PdSbI (space group Pca21, orthorhombic) by PBE+D3(BJ) → calculated electronic band gap 0.00 eV